| Formula | Symmetry | Theory | Result |
|---|---|---|---|
| RbK3Mg2Sn2 | Pm | r2SCAN | electron effective mass 0.44 m_0 |
| Sr2Au9Zn3 | C222, orthorhombic | r2SCAN | V/N 19 A^3/atom |
| AgSe2Cl | P21/c, monoclinic | r2SCAN+rVV10 | hole effective mass along the b axis 1.2 m_0; mh at 16° to the (100) plane normal 2.2 m_0; hole mass 16° off the c-axis 5.0 m_0 |
| La6RhIr2N | R3, rhombohedral | r2SCAN | real part of the dielectric constant at a wavelength of 633 nm 6.0; Im(ε) at 633 nm 13 |
| C6H12O4S | P21, monoclinic | r2SCAN+rVV10 | ΔEf -0.5 eV/atom |
| Ca3Au2Si3 | Cmcm, orthorhombic | r2SCAN | imaginary part of the interband dielectric function at 3 eV 9.8; imaginary part of the interband dielectric function at 5 eV 6.9 |
| Sr2MnSnO6 | Fm-3m, cubic | r2SCAN+U | average on-site plus induced spin moment μs per Mn 3 μ_B |
| Y2ScTe4 | C2/m, monoclinic | HSE06 | maximum absolute local magnetic moment on Sc (atomic-sphere integration) 0.43 μ_B |
| CaAgSb2 | P4/nmm, tetragonal | r2SCAN+rVV10 | bare conduction-electron plasma energy Ep 4.52 eV; smallest principal Drude plasma energy ħω_p 3.56 eV; energy of the lowest plasmon mode 2.56 eV; spectral width of the transmission window above the plasmon 0.00 eV; −Re(ε)/Im(ε) at a wavelength of 633 nm 1.9; solar-weighted absorptance of an optically thick sample 33 % |
| smithsonite (ZnCO3) | - | r2SCAN | principal EFG component Vzz at the O site -12.2 ×10²¹ V/m²; asymmetry parameter of the electric field gradient at O 0.99; magnitude of CQ(O) 7.53 MHz; highest nuclear quadrupole resonance frequency of oxygen 2.00 MHz |
| Y5As4Se | Immm, orthorhombic | r2SCAN | electron occupation of the 4d subshell per yttrium atom 2.0; electron occupation of the 4s subshell per arsenic atom 1.5; band center ε_4s − EF of occupied As states -11.07 eV; electron occupation of the 4p subshell per arsenic atom 4.0; band center ε_4p − EF of occupied As states -2.98 eV; electron occupation of the 4p subshell per selenium atom 4.7 |
| YMg3 | Pm-3m, cubic | r2SCAN | volume-specific absorption cross-section σ_abs/V of a small sphere in H₂O (400–700 nm) 24 μm²/μm³; volume-specific absorption cross-section σ_abs/V of a small sphere in H₂O (700–1350 nm) 5.6 μm²/μm³ |